Computed values

* CuZr2Hf (#123), under biaxial strain of +1.6% in the (001) plane, other dimensions fixed: DFT (PBEsol) lowest optical phonon at the zone centre (negative if imaginary) 92.00 cm⁻¹
* AgYLaNa (#99): DFT-LDA formation energy 0.00 eV per atom
* Al4N3P (#215), (001) in-plane biaxial strain of +1.5%: DFT (r2SCAN) lowest optical phonon at the zone centre (negative if imaginary) 250.6 cm⁻¹, mean lattice thermal conductivity at 300 K 63.31 W/(m K), lattice thermal conductivity across the c axis at 300 K 64.33 W/(m K), lattice thermal conductivity along the c axis at 300 K 61.28 W/(m K), mean lattice thermal conductivity at 300 K with a single isotope of each element 63.32 W/(m K)
* Al3Cu6MoTa2 (#65): rev-vdW-DF2 density of states within about 0.4 eV of the Fermi level 0.411 states/eV per atom
* AgAu4Sn (F-43m): r²SCAN+rVV10 density of states within about 0.4 eV of the Fermi level 0.442 states/eV per atom
* Zr2HfN (#71): DFT (r2SCAN) formation energy -1.02 eV per atom
* Pd2LaBa (#123): PET-MAD-S 1.6 (machine-learned potential) bulk modulus 48 GPa
* YTlSSe (P-6m2), -1.2% uniaxial strain along [0001]: PET-MAD-S 1.6 (machine-learned potential) volume 27.5 Å³ per atom
* MgLi2SiSe3S (#1): optB88-vdW volume 23.4 Å³ per atom
* RuNbK2O6 (#225): TM density of states within about 0.2 eV of the Fermi level 0.546 states/eV per atom
* CaNi2InZn2 (P-3m1): MACE-MPA-0 (machine-learned potential) (remark: without LO-TO splitting) highest zone-center phonon frequency 178 cm⁻¹
* In5P4Sb (#8): hybrid DFT (HSE06) volume 27.3 Å³ per atom
* Mo5W3 (#229): LDA (VWN) density of states within about 0.2 eV of the Fermi level 0.575 states/eV per atom
* Ti3Mo (Immm): PET-MAD-S 1.6 (machine-learned potential) volume 16.8 Å³ per atom
* Rb2PI5 (#107): BLYP+D3(BJ) volume 43.1 Å³ per atom
* PtTa (#166): DFT (r2SCAN) density 19.04 g/cm³, mean distance to the nearest neighbour 2.851 Å, lattice constant a 2.851 Å, lattice constant c 13.98 Å, shortest distance from Pt to another atom 2.851 Å